{"compound": "C4H12O10Sr", "space_group": "P-1", "method": "r2SCAN+rVV10", "single-crystal elastic constant C45 [GPa]": -2.6, "single-crystal elastic constant C46 [GPa]": 4.8, "single-crystal elastic constant C56 [GPa]": -3.3}
{"compound": "Na7Al(CO3)2(HCO3)2F4", "space_group": "P-1", "method": "r2SCAN shifted to the HSE06 gap", "n (λ = 589 nm, E at 14° to b)": 1.39, "589 nm refractive index along an indicatrix axis inclined at 49° to a": 1.52, "n(589 nm) at 24° from c": 1.56}